RhAsS (space group P2₁3) by DFT-PBEsol => calculated min. direct gap 1.529 eV
Nb4V2Mo3 (space group P-3m1) by hybrid DFT (HSE06) => calculated energy gap 0.00 eV
CuGaC4N4 (space group P-43m) by BLYP+U => mean high-frequency relative permittivity 2.551, mean long-wavelength refractive index 1.597, birefringence Δn (ne − no) 0.000
B5N3PAs (space group Imm2) by GFN1-xTB (tight binding) (remark: without LO-TO splitting) => maximum zone-center phonon frequency (no LO-TO splitting) 984 cm^-1
GaKGeS₄ (space group I4̄) by DFT (r2SCAN) => lowest optical phonon frequency at Γ (imaginary shown as negative) 76.84 cm^-1, mean high-frequency relative permittivity 4.501, mean long-wavelength refractive index 2.122, birefringence Δn (ne − no) -0.058
cubic ZnO₂, under biaxial strain of +0.5% in the (110) plane by DFT-PBEsol => calculated min. direct gap 2.335 eV
Mn₇Pd (space group Fm3̄m) by MS-PBEl => calculated energy gap 0.00 eV
Sc2Se (space group P63/mmc) by PET-MAD-S 1.6 (machine-learned potential) => E_form -1.14 eV/atom
WRu3 (space group P4/mmm) by rev-vdW-DF2 (remark: without LO-TO splitting) => maximum zone-center phonon frequency (no LO-TO splitting) 210 cm^-1
Al₂CuPt₃ (space group P4/mmm) by vdW-DF3-opt1 => D(E) averaged from about 0.2 eV below to about 0.2 eV above EF 0.291 states/eV per atom
TiTl₂Br₆ (space group C2/m), same cell size and shape as Tl₂ZrBr₆ by DFT-PBEsol => calculated min. direct gap 1.417 eV
ordered Li₃Sb₀.₅As₀.₅ (space group P4/mmm), periodic 1/1 multilayer by DFT-PBEsol => B0 37 GPa
MgNi₄Sb (space group C2/m), same cell size and shape as Ni₄ZnSb by DFT (r2SCAN) => calculated energy gap 0.00 eV
Zn₃PbTeSSe₂ (space group Cm) by PBEsol+D3(BJ) => calculated energy gap 1.13 eV
RbNaAg2Se2 (space group P-3m1) by DFT-PBEsol => B0 34 GPa
BaLaGa4 (space group P6/mmm) by HSE12s => D(E) averaged from about 0.2 eV below to about 0.2 eV above EF 0.321 states/eV per atom
Rb3La3S3Te2Se (space group Cm) by HISS => calculated min. direct gap 3.213 eV, hole conductivity effective mass (directional harmonic mean) 0.687 m_e, isotropic shear modulus μ (Hill approximation) 20.07 GPa, VRH-averaged elastic modulus E 50.29 GPa, Voigt-Reuss-Hill Poisson ratio ν_VRH 0.253, longitudinal sound speed in the polycrystalline material 3.701 km/s
Al₂Ga₂P₃Sb (space group P3m1) by r²SCANh => volume per atom 22.2 Å^3/atom
Ca2MgCo2 (space group Immm), on the lattice of Ca2MgRh2 by hybrid DFT (HSE06) => D(E) averaged from about 0.2 eV below to about 0.2 eV above EF 0.499 states/eV per atom, degree of spin polarisation around EF -21.32 %, largest local spin magnetic moment μ_spin 1.910 μ_B
TlNi₂Fe₂ (space group R3̄m) by optB86b-vdW => E_form 0.26 eV/atom
ZnO (space group F-43m), +3% uniaxial strain along [001] by DFT (r2SCAN) => strain energy 2.116 meV per atom, tension-positive uniaxial stress 1.877 GPa
ThBaRb₂Te₄ (space group P2/m) by DFT-PBEsol => transverse acoustic velocity vT in polycrystalline form 1.580 km/s, Debye temperature (elastic) 151.4 K
Li3VS2Se2 (space group Cmm2) by DFT-PBEsol => E_form -1.01 eV/atom
InAu₆ (space group P4/mmm), same cell size and shape as Au₆Ag by DFT (r2SCAN) => phonon-induced electrical resistivity parallel to the basal plane at 300 K 12.08 μΩ-cm, phonon contribution to the c-axis resistivity at 300 K 11.33 μΩ-cm, dimensionless electron–phonon coupling λel-ph 0.424, electron mean free path λ (300 K) 11.46 nm
Ag₂CsCl₃ (space group Immm) by DFT (LDA) => hole conductivity effective mass (directional harmonic mean) 0.849 m_e
VAl (space group Cmcm) by DFT (r2SCAN) => theoretical density 4.557 g/cm^3, mean nearest-neighbour distance 2.550 Å, lattice parameter a 2.667 Å, cell length b 10.12 Å, unit cell dimension c 4.209 Å, shortest V nearest-neighbor distance 2.553 Å
IrLiS₂ (space group R3̄m) by DFT-PBEsol (remark: without LO-TO splitting) => maximum zone-center phonon frequency (no LO-TO splitting) 339 cm^-1
Te (space group Pm3̄m) by DFT-PBEsol => B0 58 GPa; vs experiment: Te (P3121): bulk modulus = 23 GPa (298 K, isothermal)
In₃PSb₂ (space group I4̄m2) by M06-SX => calculated energy gap 0.36 eV
Zn₃Be₂Se₄Te (space group R3m) by SevenNet-0+D3(BJ) (machine-learned potential) => lowest optical phonon frequency at Γ (imaginary shown as negative) 36.44 cm^-1
Hg₃As₂BrCl (space group P1) by DFT (LDA) => hole conductivity effective mass (directional harmonic mean) 0.208 m_e, maximum phonon frequency at Γ (simulation cell) 263.8 cm^-1, ΔH_mix relative to Hg₃As₂Cl₂ (P1̄) and Hg₃As₂Br₂ (P1̄) 1.583 meV per atom
MoNa₂Br₆ (space group R3̄) by DFT (r2SCAN) (remark: doubtful: it includes the strain energy of another functional's geometry) => E_form -1.29 eV/atom